Formula & Space group & Case & Theory & Result \\
\hline
Ca6AlSnO2 & Fm-3m & - & r²SCAN & ΔHf -1.60 eV per atom \\
Co2NiIr2Al5 & P-1 & C2/m ordering & GGA-PBEsol & calculated energy gap 0.00 eV \\
CoAu2SnIn & P3m1 & - & OFR2 & net spin moment 0.22 μ_B/atom \\
La2Rh3Cd & R-3m & cell parameters taken from La2Rh3Zn & vdW-DF3-opt1 & density of states within about 0.2 eV of the Fermi energy 0.529 states/eV per atom \\